DFT-r2SCAN run on WMoN2 (space group P3m1) finished: mean atomic volume = 11.7 A^3/atom
PET-OMat-S (machine-learned potential) run on Al5Y2BN8 (space group No. 156), at 9 GPa finished: mean atomic volume = 11.2 A^3/atom
DFT-PBEsol run on HfIn2GeO7 (space group No. 8) finished: mean atomic volume = 14.0 A^3/atom
Stillinger-Weber (force field) run on CdHgZn2Te4 (space group Cm), +2% uniaxial strain along [010] finished: mean atomic volume = 31.2 A^3/atom